Simulation summary

Crystal & Symmetry & Functional & ΔE$_f$ [eV/atom] \\
\hline
Pt8AuB5 & C2/m & r²SCAN & -0.2 \\
CeZn & Pm-3m, no. 221 & r²SCAN & -0.2 \\
BaNi$_3$Ge$_2$ & C2/m, no. 12 & r²SCAN & -0.4 \\
Ca$_2$HfIr$_4$Ge$_3$ & P-4m2, no. 115 & r²SCAN & -0.8 \\
CuMg$_4$O$_5$ & I4/mmm, no. 139 & r²SCAN+U & -2.6 \\
SrAl(PO$_4$)$_2$ & P-3m1, no. 164 & r²SCAN & -2.7 \\
CdCoPu$_2$O$_8$ & Cmmm, no. 65 & r²SCAN+U & -2.2 \\
Mg$_2$Au$_2$Ga & P4/mbm, no. 127 & r²SCAN & -0.4 \\
BiZnO$_3$ & P-1, no. 2 & r²SCAN & -1.2 \\
Rb$_5$AsSe$_4$Cl$_2$ & Amm2, no. 38 & r²SCAN+rVV10 & -1.3 \\
Li3TeSe3Cl & R3m & r²SCAN+rVV10 & -1.0 \\
CuInGa & P4/nmm & r²SCAN & -0.1 \\